Simulation summary

DFT-r2SCAN run on Cs2K2TeO5 (P4_2/mnm) finished: distance to the next valence band = 0.00 eV